Within r2SCAN on r2SCAN+rVV10 geometries, an N atom (bonded to H and 2 C, and to Ir of the surface) of intact adsorbed HNEtMe on clean Ir(111) (adsorbate coverage of 0.98 per nm²) is found to have a ground-state QTAIM charge of N of -1.08 e, a Bader charge of N with the core hole (hole charge included) of -1.18 e and an increase in the adsorbate's Bader electron population with the core hole (an overestimate of the charge transfer) of 0.47.
Within r2SCAN on r2SCAN+rVV10 geometries, a surface N atom (bonded to H and 2 Si; 0.3 Å below the adsorbate-free surface's top heavy atom) beside reacted AsH3 (split into AsH (on N and Si), H (on Si) and H (on N)) on bare (0001) β-Si₃N₄ (adsorbate coverage of 0.67 per nm²) (remark: the surface is metastable, as it has a lower form; other products may be lower) is found to have a ground-state QTAIM charge of N of -1.97 e and a Bader charge of N with the core hole (hole charge included) of -1.54 e.